{"compound": "H/ScSi(010) (Sc-terminated surface)", "system": "axes c < a < b, 1.7 H atoms/nm², most stable site", "method": "rev-vdW-DF2", "vertical position of H above the clean surface's outermost atoms [angstrom]": 1.37, "distance from the hydrogen atom to its nearest scandium neighbor [angstrom]": 2.07, "net charge on hydrogen (Bader partitioning) [e]": -0.62}
{"compound": "transition state for diffusion of H into the Si-terminated tetragonal MoSi2(112) surface", "system": "hydrogen coverage 1.2 nm⁻², connecting the most favorable sites at most 2.15 Å and 2.15–4.3 Å beneath the surface", "method": "rev-vdW-DF2", "vertical position of H above the clean surface's outermost atoms [angstrom]": -3.18, "distance from the hydrogen atom to its nearest molybdenum neighbor [angstrom]": 1.74, "distance from the hydrogen atom to its nearest silicon neighbor [angstrom]": 1.76, "net charge on hydrogen (Bader partitioning) [e]": -0.55}
{"compound": "hydrogen replacing one host atom in the outermost plane of the rhodium (111) surface", "system": "H sits at the side of the vacancy, whose formation is included", "method": "rev-vdW-DF2", "vertical position of H above the clean surface's outermost atoms [angstrom]": 0.82, "off-center displacement of H [angstrom]": 1.78, "distance from the hydrogen atom to its nearest rhodium neighbor [angstrom]": 1.76, "net charge on hydrogen (Bader partitioning) [e]": -0.14, "largest atomic displacement in the host lattice [angstrom]": 0.04}
{"compound": "transition state for diffusion of H into the Ru/Si-terminated CsCl-type RuSi(110) surface", "system": "θ_H = 1.4 atoms/nm², between the lowest surface minimum and the lowest subsurface minimum at depth ≤ 2.15 Å", "method": "rev-vdW-DF2", "vertical position of H above the clean surface's outermost atoms [angstrom]": -0.01, "distance from the hydrogen atom to its nearest silicon neighbor [angstrom]": 1.83, "distance from the hydrogen atom to its nearest ruthenium neighbor [angstrom]": 1.92, "net charge on hydrogen (Bader partitioning) [e]": -0.36}
{"compound": "atomic H on the stepped Ir(211) surface", "system": "weakest-bound H at 9.6 atoms/nm² (7/cell), most stable site, others still adsorbed", "method": "rev-vdW-DF2", "vertical position of H above the clean surface's outermost atoms [angstrom]": 0.31, "distance from the hydrogen atom to its nearest iridium neighbor [angstrom]": 1.78, "distance between H and its nearest H neighbour in the adsorbed layer [angstrom]": 2.26, "net charge on hydrogen (Bader partitioning) [e]": -0.08}
{"compound": "the transition state for diffusion of H into the ferromagnetic Ni(111) surface", "system": "2.1 H atoms/nm², between its most stable site on the surface and that up to 2.15 Å deep", "method": "rev-vdW-DF2", "vertical position of H above the clean surface's outermost atoms [angstrom]": -0.22, "distance from the hydrogen atom to its nearest nickel neighbor [angstrom]": 1.56, "net charge on hydrogen (Bader partitioning) [e]": -0.22, "change in the slab's magnetic moment [μB]": -0.6}
{"compound": "subsurface H_i beneath Ni/Si-terminated NiSi(010)", "system": "axes b < a < c, 1.7 H atoms/nm², most stable site 2.15 to 4.3 Å deep", "method": "rev-vdW-DF2", "vertical position of H above the clean surface's outermost atoms [angstrom]": -3.26, "distance from the hydrogen atom to its nearest nickel neighbor [angstrom]": 1.65, "distance from the hydrogen atom to its nearest silicon neighbor [angstrom]": 1.94, "net charge on hydrogen (Bader partitioning) [e]": -0.23}
{"compound": "subsurface interstitial H under the stepped Mo(321) surface", "system": "the most weakly bound atom of an adsorbed layer of 14.4 H atoms/nm² (8 per cell), with the others left on the surface, most stable site 2.15 to 4.3 Å deep", "method": "rev-vdW-DF2", "vertical position of H above the clean surface's outermost atoms [angstrom]": -4.85, "distance from the hydrogen atom to its nearest molybdenum neighbor [angstrom]": 1.84, "distance between H and its nearest H neighbour in the adsorbed layer [angstrom]": 5.18, "net charge on hydrogen (Bader partitioning) [e]": -0.48}